Simulation summary

Calculations on silver atoms randomly occupying tungsten lattice sites in tungsten (space group Im-3m) (12.0 for every 100 atomic sites of the perfect crystal) with PBEsol yield a typical Ag–Ag nearest-neighbor distance of 2.92 angstrom, a typical shortest Ag–W distance for each Ag atom of 2.75 angstrom and a typical W–W nearest-neighbor distance of 2.67 angstrom.